First-principles data

With r²SCAN, we obtain for Zr4Ir3RhPt4Zn4 [P-43m] an enthalpy of formation of -0.81 eV/atom. Calculations on Cu3AgIn5 [I-4m2] with GGA-PBEsol yield an enthalpy of formation of 0.01 eV/atom.